Calculated properties

compound	space group	system	theory	remark	result
PtNiSn$_2$	Pnnm	-	SevenNet-l3i5 (machine-learned potential)	without LO-TO splitting	highest-frequency Γ mode without LO–TO splitting 224 cm⁻¹
Hf$_8$Al$_3$Ge	P422	point defect $\mathrm{In_{Al}}$ (site 2 of 3), sublattice concentration 1/6	PBEsol	-	substitution energy 0.81 eV
SrCa2AsBr3	P4/mmm	-	PET-OMat-S (machine-learned potential)	-	isotropic shear modulus μ (Hill approximation) 21.10 GPa; isotropic Young's modulus in the Voigt–Reuss–Hill (VRH) scheme 51.87 GPa; highest zone-center phonon frequency of the computed cell 169.5 cm⁻¹; mixing enthalpy with respect to Pm$\bar{3}$m Ca$_3$AsBr$_3$ and Pm$\bar{3}$m Sr$_3$AsBr$_3$ 16.43 meV atom⁻¹; Poisson's ratio ν$_H$ in the Hill approximation 0.229; aggregate compressional wave velocity V$_P$ 4.109 km s⁻¹
ordered Sn$_{0.5}$Ge$_{0.5}$	P3m1	(11$\bar{2}$0) surface, 8.6 Å slab, dangling bonds saturated with H	PBEsol	-	IP 4.50 eV